According to DFT-r2SCAN, Ru-site Co at the coincidence interface of RuAl(110) on O-terminated α-quartz SiO2(0001) (most stable site, one solute atom per 1.26 nm², matched at 10:6 surface cells, rotated by 0°, SiO2 strained by 1.1% and -1%) (remark: an idealized interface, with no sites tried inside the SiO2; the partner has distorted; the host has moments that may be an artifact; the interface was relaxed in a higher electronic state) has a d_min(Co-O) at the Co solute of 2.01 Å, a d_min(Co-Ru) at the Co solute of 2.42 Å, a d_min(Co-Al) at the Co solute of 2.53 Å, a q_Bader of the Co solute of -0.16 e, a Hirshfeld magnetic moment of the Co solute of 1.88 μB and an atomic volume of the Co solute (Voronoi) of 14.7 Å^3.